Computed values

crystal  space group  system  functional  remark  surface energy γ [J m-2]
orthorhombic Ti$_{2}$TcPd$_{5}$(111) surface  Pmmm, no. 47  -  DFT (r2SCAN)  -  2.10
hexagonal CuSe(0001) surface  P6$_{3}$mc, no. 186  -  DFT (r2SCAN)  -  0.35
triclinic Cs$_{6}$Pb$_{5}$InBr$_{18}$(01$\bar{1}$) surface  P$\bar{1}$, no. 2  -  r2SCAN+rVV10  -  0.24
Fe3AlN4  P-4m2  (203) surface  DFT (r2SCAN)  may be polar  1.89
monoclinic Eu$_{4}$WO$_{7}$(001) surface  P2$_{1}$, no. 4  -  DFT (r2SCAN)  -  0.89
triclinic SrCaYBiO$_{6}$(1$\bar{1}$0) surface  P$\bar{1}$, no. 2  -  DFT (r2SCAN)  -  1.17
orthorhombic Dy$_{2}$Ir$_{3}$Ga$_{9}$(100) surface  Cmcm, no. 63  -  RPBE  -  1.04
HfNI  Pmmn  (001) surface  DFT (r2SCAN)  -  0.03
Ga2Se5  C2/m  (20-1) surface  r2SCAN+rVV10  -  0.15
alpha-GeTe  R3m  (0001) surface  DFT (r2SCAN)  may be polar  0.25
PdBi2  Pnnm  (010) surface  DFT (r2SCAN)  -  0.64
monoclinic Nb$_{7}$C$_{6}$(13$\bar{5}$) surface  C2/m, no. 12  -  DFT (r2SCAN)  -  1.84
monoclinic Li$_{2}$Te$_{2}$O$_{5}$(10$\bar{2}$) surface  P2$_{1}$, no. 4  -  DFT (r2SCAN)  -  0.23
Ti3Al5  C2/m  (11-1) surface  DFT (r2SCAN)  -  1.60
tetragonal KZr$_{5}$N$_{5}$(001) surface  P4/nmm, no. 129  -  r2SCAN+rVV10  -  0.14
cubic La$_{2}$BeGeO$_{6}$(210) surface  Fm$\bar{3}$m, no. 225  -  DFT (r2SCAN)  -  0.98
triclinic FeGe$_{16}$Si$_{6}$O$_{44}$(PO$_{4}$)  P1, no. 1  ($\bar{1}$11) surface  DFT (r2SCAN)  may be polar  1.18
Mo2Tc2C3  P-6m2  (20-27) surface  DFT (r2SCAN)  -  3.42
orthorhombic CsBaPtAu$_{2}$(010) surface  Cmcm, no. 63  -  DFT (r2SCAN)  -  0.07
trigonal Sc$_{4}$Zr$_{9}$S$_{24}$(0001) surface  P$\bar{3}$1m, no. 162  -  r2SCAN+rVV10  may be polar  0.37
orthorhombic K$_{2}$As$_{3}$(101) surface  Fddd, no. 70  -  DFT (r2SCAN)  -  0.18
orthorhombic AgCuGaAlS$_{4}$(101) surface  P222$_{1}$, no. 17  -  r2SCAN+rVV10  -  0.66
rhombohedral CsNO$_{3}$(12$\bar{3}$2) surface  R3m, no. 160  -  r2SCAN+rVV10  -  0.28
YIn2Te4  R-3m  (0001) surface  r2SCAN+rVV10  -  0.16
CuZn2GaTe4  Pc  (010) surface  DFT (r2SCAN)  -  0.24
monoclinic ScHf$_{3}$C$_{4}$(001) surface  P2/m, no. 10  -  DFT (r2SCAN)  -  1.59
trigonal Mg$_{5}$Cu$_{4}$Ge(0001) surface  P321, no. 150  -  DFT (r2SCAN)  -  0.69
TaFeRuAl  F-43m  (111) surface, no spin  DFT (r2SCAN)  may be polar  3.58
tetragonal Ti$_{4}$AgGa$_{7}$Al$_{4}$(100) surface  P$\bar{4}$2m, no. 111  -  DFT (r2SCAN)  -  1.63
cubic Sc$_{3}$Nb$_{3}$Os$_{8}$Sn$_{2}$(111) surface  Pm$\bar{3}$m, no. 221  -  r2SCAN+rVV10  -  3.05
tetragonal Ir$_{3}$PdSi$_{2}$(111) surface  P$\bar{4}$m2, no. 115  -  DFT (r2SCAN)  -  2.17
orthorhombic AgRh$_{2}$F$_{7}$(011) surface  Imma, no. 74  -  DFT (r2SCAN)  may be polar  0.71